First-principles data

barium-doped HfO$_2$, antipolar orthorhombic phase (Pbca), 3.12% of cation sites doped, 1.56% of oxygen sites vacant as compensation, polar-phase (111) in-plane lattice, ε$_∥$ = +3%, this phase in its lowest-energy epitaxial orientation, single quasirandom Hf$_{31}$BaO$_{63}$ supercell by DFT-PBEsol (remark: not checked against measurements) → energy relative to the polar Pca21 film -0.6 meV per formula unit
non-polar Pbcn phase of Hf$_{0.5}$Zr$_{0.5}$O$_2$, polar-phase (001) in-plane lattice, ε$_∥$ = -2%, this phase in its lowest-energy epitaxial orientation, single quasirandom Hf$_{16}$Zr$_{16}$O$_{64}$ supercell by DFT (LDA) (remark: not checked against measurements) → energy relative to the polar Pca21 film 108.5 meV per formula unit
tetragonal (P42/nmc) Hf0.5Zr0.5O2 with Mg on 3.12% of the cation sites and compensating vacancies on 1.56% of the O sites, clamped to the polar phase's (111) plane at -2% biaxial strain, in its own lowest orientation, one quasi-random Zr16Hf15MgO63 cell by DFT-r2SCAN (remark: the same calculation in r2SCAN+rVV10 missed its lab check; the tetragonal cell is distorted, and is tetragonal only on average) → energy relative to the polar Pca21 film 15.9 meV per formula unit
magnesium-doped ZrO$_2$, antipolar orthorhombic phase (Pbca), 3.12% of cation sites doped, 1.56% of oxygen sites vacant as compensation, polar-phase (001) in-plane lattice, ε$_∥$ = +3%, this phase in its lowest-energy epitaxial orientation, single quasirandom Zr$_{31}$MgO$_{63}$ supercell by HSE06 on r²SCAN+rVV10 geometries (remark: not checked against measurements) → energy relative to the polar Pca21 film -8.9 meV per formula unit
antipolar Pbca-ZrO$_2$ with 6.25% of the host cations replaced by cerium, polar-phase (001) in-plane lattice, ε$_∥$ = +1%, this phase in its lowest-energy epitaxial orientation, single quasirandom Zr$_{30}$Ce$_2$O$_{64}$ supercell by DFT-PBEsol (remark: not checked against measurements) → energy relative to the polar Pca21 film -8.8 meV per formula unit
O-deficient, Ba-doped monoclinic ZrO$_2$ (P21/c), 3.12% of cation sites holding Ba and 1.56% of O sites empty for charge neutrality, polar-phase (111) in-plane lattice, ε$_∥$ = +3%, this phase in its lowest-energy epitaxial orientation, single quasirandom Zr$_{31}$BaO$_{63}$ supercell by DFT-r2SCAN (remark: not checked against measurements) → energy relative to the polar Pca21 film -42.3 meV per formula unit
polar orthorhombic (Pca21) HfO2 with Ca on 3.12% of the cation sites and compensating vacancies on 1.56% of the O sites, clamped to the polar phase's (001) plane at -2% biaxial strain, in its own lowest orientation, one quasi-random Hf31CaO63 cell by HSE06 on r²SCAN+rVV10 geometries (remark: not checked against measurements) → energy relative to the polar Pca21 film -34.7 meV per formula unit
monoclinic (P21/c) Hf0.5Zr0.5O2 with Ce on 6.25% of the cation sites, clamped to the polar phase's (111) plane at +1% biaxial strain, in its own lowest orientation, one quasi-random Hf15Zr15Ce2O64 cell by r²SCAN+rVV10 (remark: not checked against measurements) → energy relative to the polar Pca21 film 30.2 meV per formula unit
polar orthorhombic Hf$_{0.5}$Zr$_{0.5}$O$_2$ (space group 29) with cation-site Gd at 6.25% and compensating O vacancies on 1.56% of the O sublattice, polar-phase (001) in-plane lattice, ε$_∥$ = 0%, this phase in its lowest-energy epitaxial orientation, single quasirandom Hf$_{15}$Zr$_{15}$Gd$_2$O$_{63}$ supercell by r²SCAN+rVV10 (remark: not checked against measurements) → energy relative to the polar Pca21 film 0.0 meV per formula unit
monoclinic ZrO$_2$, space group P21/c, with Ti substituted on 6.25% of the cation sublattice, polar-phase (111) in-plane lattice, ε$_∥$ = +1%, this phase in its lowest-energy epitaxial orientation, single quasirandom Zr$_{30}$Ti$_2$O$_{64}$ supercell by DFT-PBEsol (remark: not checked against measurements) → energy relative to the polar Pca21 film 11.6 meV per formula unit
antipolar orthorhombic (Pbca) HfO2 with Ce on 6.25% of the cation sites, clamped to the polar phase's (001) plane at -2% biaxial strain, in its own lowest orientation, one quasi-random Hf30Ce2O64 cell by DFT-r2SCAN (remark: not checked against measurements) → energy relative to the polar Pca21 film -39.9 meV per formula unit
tetragonal ZrO$_2$ (P42/nmc), ε$_{xx}$ = ε$_{yy}$ = +2% referred to the polar phase's (111) plane, this phase's own lowest-energy orientation by r²SCAN+rVV10 (remark: this method missed its lab check) → energy relative to the polar Pca21 film 19.9 meV per formula unit